DFT results

According to MACE-MPA-0 (machine-learned potential), a (100)-oriented Nb4CrN5 surface (I4/m) (6.9 Å thick) has a surface energy per unit area of 1.14 J/m^2.

According to MACE-MPA-0 (machine-learned potential), Mg2Zn3S4Se (Cm) (remark: without LO-TO splitting) has a highest-frequency Γ mode without LO–TO splitting of 342 1/cm.

According to r²SCAN, RhPt2CuNi4 (I4/mmm) has a mass per unit volume of 13.19 g cm⁻³, an average nearest-neighbor distance of 2.589 angstrom, a lattice parameter a of 5.260 angstrom, a c-axis lattice parameter of 7.202 angstrom, a mean bond length at the Cu site for 12-fold coordination of 2.602 angstrom and a mean bond length at the Ni site for 12-fold coordination of 2.602 angstrom.

At the PBEsol+SOC level, Pt6Ni5Al (C2/m) (remark: doubtful: the run may have ended in a false, metastable or unconverged electronic or spin state) shows a magnetization M of 0.26 Bohr magnetons per atom.

At the HSE06+D3 level, a 2D sheet of HgPtCl6 (C2/m) (2L) shows an energy of cleavage of 0.18 J/m^2.

At the vdW-DF3-opt1 level, a (001)-oriented Nb2Pt3 surface (Immm) (21.2 Å thick) (remark: doubtful: it includes the strain energy of another functional's geometry) shows a surface energy per unit area of 2.73 J/m^2.

According to HSEsol, a (110)-oriented Y2CoZn surface (P4/mmm) (4.8 Å thick) has a near-EF spin polarization of 1.44 % and a maximum local spin moment of 1.671 μB.

According to r²SCAN, Fe4CoAl (P4/mmm) has a lattice parameter a of 2.945 angstrom, a c-axis lattice parameter of 8.231 angstrom, a mass per unit volume of 7.195 g cm⁻³, an average nearest-neighbor distance of 2.486 angstrom and a smallest interatomic separation of 2.478 angstrom.